Calculated properties

HISS predicts that near-interfacial C_i defect in an a-HfO2/a-InGaZn4O7 stack (4.5 Å into the amorphous InGaZn4O7 from interface 2, bonded to 3 O at charge +4, bonded to 1 Ga + 2 O at charge +2) (remark: one site in one model; a metastable level in HSE06; includes a wider rearrangement of the stack; the defect moves or rebonds away from this site; not converged with the cell's size; the same calculation in HSE06 missed its lab check) has an Et − Ev (+3/+2), a-InGaZn4O7 of 2.40 eV. HISS gives O-site N with added H close to the a-Al2O3/a-InGaZn4O7 interface (2.2 Å into the a-InGaZn4O7 from interface 1) (remark: one site in one model; a metastable level in HSE06; the passivant doesn't stay bonded at the defect; includes a wider rearrangement of the stack; its depth differs with its charge; the same calculation in HSE06 missed its lab check) an Et − Ev (+3/+2), a-InGaZn4O7 of 1.87 eV.